DFT results

Within PET-MAD-S 1.6 (machine-learned potential), trigonal HfNb₃C₂P₂ (P3m1, trigonal) is found to have a bulk modulus B0 of 198 GPa.